DFT results

Within MACE-MPA-0+D3(BJ) (machine-learned potential), In_Zn in tetragonal Zn4SnSiO8 (space group I-4) (1-in-8 replacement) is found to have an energy of substitution of 0.25 eV.
Within r²SCAN, the (110) surface of rock-salt LiCl (space group Fm-3m) (3.6 Å film) is found to have an avg. NN distance rNN of 2.308 angstrom, a height difference between the highest and lowest nuclei in the film of 1.930 angstrom and a shortest interatomic distance of 2.308 angstrom.
The (110) surface of Cd2V2O7 (space group C2/m) (16.6 Å film) was studied in PBE0, where its calculated bandgap energy equals 4.80 eV.
Within PBE, CrMnO4 (space group Cmmm) is found to have a density of states within about 0.4 eV of the Fermi energy of 0.352 states/eV per atom, a spin polarization P close to the Fermi level of -70.75 % and a maximum site-projected spin moment of 2.487 Bohr magnetons.
Within PBEsol, the MAX-phase Ti2AlN (11-20) surface (4.4 Å thick) is found to have an avg. NN distance rNN of 2.162 angstrom, a height difference between the highest and lowest nuclei in the film of 2.874 angstrom and a shortest interatomic distance of 1.922 angstrom.
the monoclinic In2O3 (110) surface (space group C2/m) (6.4 Å thick) was studied in PET-OMat-S (machine-learned potential), where its surface energy σ equals 0.76 J/m^2.
Within PET-OMat-S+D3(BJ) (machine-learned potential), the (10-10) surface of wurtzite AlAs (space group P63mc) (10.4 Å film) is found to have a surface energy σ of 0.87 J/m^2.
Within r²SCAN, the rhombohedral CsCd4As3 (11-20) surface (space group R-3m) (6.7 Å thick) is found to have an electron affinity (EA) of 3.81 eV.
the tetragonal W2Mo (001) surface (space group I4/mmm) (18.9 Å thick) was studied in PBEsol, where its vacuum work function equals 4.21 eV.
Within PBEsol, a (111) slab of Ag3Au (t ≈ 9 Å, outermost Au atoms replaced with Sb) is found to have a vacuum work function of 4.51 eV.
Within PBEsol, neutral V_N (site 8 of 8) in triclinic Hf2ZrSi3N8 (space group P1) (28-atom simulation cell, with respect to the elemental phases) is found to have an energy of formation of 3.23 eV.
Within revTPSS, a (11-20) slab of CaMg2Bi2 (approximately 10 Å thick) is found to have an ionisation energy of 4.13 eV.